Simulation summary

1. In4Ga4Se5S3, sheet: HSE03 (remark: doubtful: it includes the strain energy of another functional's geometry) mixing energy relative to isostructural In₈Se₅S₃ and Ga₈Se₅S₃ sheets 18.66 meV/atom